Simulation summary

## Cr₂MoN₃ (space group P6̄2m), P6̄2m ordering, 42% unlike pairs
SevenNet-l3i5 (machine-learned potential) results
total energy with respect to the P6̄2m configuration with 50% unlike-atom pairs: 2.235 meV atom⁻¹